compound  space group  case  functional  remark  result
amorphous Si3N4 with 4.3 NH2 and 4.3 NH per nm²  -  reaction N-H* + RuCp2 → N-Ru(C5H5)* + CpH (RuCp2 = bis(cyclopentadienyl)ruthenium) at a full inhibitor layer of acetylacetone (enol) (bound by Hacac + NH2* → C5H7O2* + NH3; 3.4 per nm²), less one molecule per cell,, 1.16 nm² cell, gas at 10 Pa  transition-state theory on HSE06-D3(BJ)//r2SCAN+rVV10  not checked against measurements; its edge-sharing tetrahedra may be unusually reactive; one patch of a glass that a learned potential made; the slab has a lower form; with estimated vibrations  log10 of the net rate per site in s⁻¹, ignoring competing reactions (150 °C) -39.8; log10 of the net rate per site in s⁻¹, ignoring competing reactions (250 °C) -32.3; log10 of the net rate per site in s⁻¹, ignoring competing reactions (350 °C) -27.2
bare Cu(111)  -  surface Cu atom (bonded to 9 Cu, and to I of the adsorbate; level with the adsorbate-free surface's top heavy atom; one of 4 alike) beside intact adsorbed SiH2I2, coverage 1.14 per nm²  PBEsol ΔSCF on r2SCAN+rVV10 geometries  its lab check passed, but had no case like this; partly dissociated, with a bond stretched by over 18%; at best metastable, as a reacted form is lower  core-level Cu 2p3/2 binding energy (from the Fermi level, calibrated to one measured line) 932.72 eV; core-level Cu 2p3/2 binding-energy shift (relative to the substrate's own line) -0.09 eV
monoclinic (P21/c) HfO2 with V on 6.25% of the cation sites and N on 3.12% of the anion sites  -  stress-free, one quasi-random Hf30V2O62N2 cell  HSE06 on r2SCAN+rVV10 geometries  not checked against measurements  calculated band gap (counting any defect levels) 3.87 eV
Li–Sr pair (neutral atoms, isolated)  -  lowest-energy state found, μ > 0 for Sr(δ+) polarity  scalar-relativistic r2SCAN  -  dipole moment (0.35 Å apart) -0.15 D; dipole moment (0.4 Å apart) -0.35 D; dipole moment (0.45 Å apart) -0.27 D; dipole moment (0.5 Å apart) -0.03 D; dipole moment (0.6 Å apart) 0.59 D; dipole moment (0.7 Å apart) 1.21 D
a-Ta2O5 with a surface OH coverage of 4.7 per nm²  -  full inhibitor layer of pyridine (bound by pyridine → pyridine*), 1.27 nm² supercell, coverage of 1.6 molecules/nm²  r2SCAN+rVV10  one more molecule would fit; one patch of a glass that a learned potential made; the slab has a lower form  diameter of the widest opening once the most weakly held molecule is removed 9.5 Å; fraction of the surface covered by the molecules' van der Waals spheres 0.41; diameter of the widest opening 5.4 Å; mean height of the molecules' top atoms above the surface 2.5 Å
gaseous SnH2  -  name: tin dihydride  binary-encounter-Bethe (BEB) theory on Hartree-Fock orbitals with an ωB97M-V threshold  not checked against measurements  total electron-impact ionization cross section at 10 eV 0.329 Å²; total electron-impact ionization cross section at 12 eV 1.05 Å²; total electron-impact ionization cross section at 15 eV 2.22 Å²; total electron-impact ionization cross section at 20 eV 3.70 Å²; total electron-impact ionization cross section at 30 eV 5.24 Å²; total electron-impact ionization cross section at 50 eV 5.79 Å²
(111) facet of MgO, hydroxylated to 13.1 bridging OH per nm²  -  surface O atom (bonded to 3 Mg, and to Hf of the adsorbate; 0.1 Å above the adsorbate-free surface's top heavy atom) beside the adsorbed product of the step O-H* + Hf(NMe2)4 → O-Hf(NMe2)3* + HNMe2, adsorption density 1.09 nm⁻²  PBEsol ΔSCF on r2SCAN+rVV10 geometries  its lab check passed, but had no case like this; the product may have lower forms  core-level O 1s binding energy (from the vacuum level of the adsorbate-free surface, calibrated to one measured line) 532.04 eV; core-level O 1s binding-energy shift (relative to the substrate's own line) -0.32 eV
amorphous indium gallium zinc oxide with an atomic ratio of In:Ga:Zn = 1:2:1  -  O atom (bonded to 2 In and 2 Zn; 3.06 Å from the defect) at an O vacancy holding one H (charge -1; as H on metal; the missing O was bonded to 1 In, 2 Ga and 1 Zn; nearest metals Zn at 1.8 Å, In at 2.2 Å, Ga at 2.4 Å, Ga at 3.1 Å and Zn at 3.4 Å)  r2SCAN  not checked against measurements; a learned potential made the glass; it may ionize in a larger cell; metals trap two of the electrons, and in HSE06 such forms are almost never as stable as charge +1; without the cell's charged background, about 0.2 eV higher per unit of positive charge; with the core hole its sign may differ  initial-state O 1s binding-energy shift (relative to its element's mean in the defect-free film) 0.18 eV; initial-state O 1s binding-energy shift (relative to the same atom without the defect) 0.15 eV
amorphous indium gallium zinc oxide with an atomic ratio of In:Ga:Zn = 2:1:2  -  O atom (neighbours In at 2.11 Å (which has 5 O), In at 2.18 Å (6 O), In at 2.18 Å (6 O), In at 2.46 Å (6 O)), quenched structure 2, no defects, broadening of 1 eV, energy axis shifted so the ZnO peak matches experiment  r2SCAN with a full core hole  not checked against measurements; a learned potential made the glass  peak cross-section of the O K-edge absorption (1st of 2 peaks) 1.27 Mb; peak cross-section of the O K-edge absorption (2nd of 2 peaks) 0.81 Mb
planar-constrained hexagonal h-GaN with 50% of the cations replaced by In  -  fully relaxed Ga24In24N48 supercell, one special quasi-random structure  PBEsol  not checked against measurements  lattice constant a 3.515 Å; lattice constant c 4.855 Å
underdense amorphous InGaZnO4 of density 4.75 g/cm³  -  Zn atom (bonded to 4 O; 3.88 Å from the defect) at interstitial H (charge +1; as a hydroxyl; nearest metals Ga at 2.2 Å, Zn at 2.3 Å, Zn at 2.4 Å, In at 3.1 Å and Ga at 3.1 Å)  LAK on r2SCAN geometries  such values missed their lab check; a learned potential made the glass; includes a lasting rearrangement of the glass  quadrupole coupling C_Q of ⁶⁷Zn 28.2 MHz
orthorhombic HfO2  Pca21  interstitial hydrogen atom paired with an interstitial hydrogen atom (H_{i}–H_{i}), charge 0, C1 symmetry, local vibrational mode: the highest of 4, mainly a stretch of H-H  PBEsol at r2SCAN's lattice  -  harmonic wavenumber 3896 cm-1
gaseous CH3CH(CH3)CHC(CH3)CH3  -  10 Pa in 100 Pa of N2  unimolecular rate theory on ωB97M-V//PBE0-D3(BJ)  this method missed its lab check on main-group rates; faster routes may be missing  log10 of an upper bound on the total one-step unimolecular decomposition rate in s⁻¹ (100 °C) -23.1; log10 of an upper bound on the total one-step unimolecular decomposition rate in s⁻¹ (200 °C) -14.1; log10 of an upper bound on the total one-step unimolecular decomposition rate in s⁻¹ (300 °C) -8.2; log10 of an upper bound on the total one-step unimolecular decomposition rate in s⁻¹ (400 °C) -4.1; temperature at which an upper bound on the total one-step unimolecular decomposition rate reaches 0.01 s⁻¹ 465 °C
gaseous SnMe4  -  name: tetramethyltin  ωB97X-D3(BJ)  -  Sn-C distance (center to ligand) 2.137 Å; smallest C-Sn-C angle 109 degrees; largest C-Sn-C angle 110 degrees
Al/Rh-terminated RhAl(110) with adsorbed Rh(C2H5)(PF3)2  -  -  RPBE//rev-vdW-DF2  the same calculation in rev-vdW-DF2 missed its lab check  formation energy (against Rh(s), CH4(g), HF(g), PH3(g) and H2(g)) -1.19 eV
the second intermediate in the aqueous cleavage of the Si-N bond of Si(NH2)2(OH)-NHSiH3 (a cluster model of silicon nitride) by NH2O⁻  -  3 further explicit waters, etchant at 1 mol/L, associative path; at this point: adduct  B3LYP-D4/C-PCM  -  Si-N distance (bond to the leaving group) 2.180 Å